First-principles data

[transition-state theory on r²SCAN+rVV10 with RPBE's prefactor] single Ir adatom at an A step (with a square microfacet) of fcc Co(111) (remark: this method missed its lab check on barriers): rate per path of descending the step by a hop (25 °C) = 3e-10 s⁻¹, rate per path of descending the step by a hop (100 °C) = 7.3e-06 s⁻¹, rate per path of descending the step by a hop (250 °C) = 0.73 s⁻¹, rate per path of descending the step by a hop (400 °C) = 440 s⁻¹
[transition-state theory on RPBE with PBEsol's prefactor] one Mg adatom at the A step of Pt(111), the step with a square microfacet (remark: the same calculation in r2SCAN+rVV10 missed its lab check on barriers): rate per path of descending the step by a hop (25 °C) = 8.6e+06 s⁻¹, rate per path of descending the step by a hop (100 °C) = 1.1e+08 s⁻¹, rate per path of descending the step by a hop (250 °C) = 2.2e+09 s⁻¹, rate per path of descending the step by a hop (400 °C) = 1.1e+10 s⁻¹
[transition-state theory on PBEsol with r²SCAN+rVV10's prefactor] single Ta adatom at a densely packed step edge of Ir(100) (remark: the same calculation in r2SCAN+rVV10 missed its lab check on barriers): rate per path of descending the step by a hop (25 °C) = 1.6e-26 s⁻¹, rate per path of descending the step by a hop (100 °C) = 7.7e-19 s⁻¹, rate per path of descending the step by a hop (250 °C) = 4.4e-10 s⁻¹, rate per path of descending the step by a hop (400 °C) = 3.1e-05 s⁻¹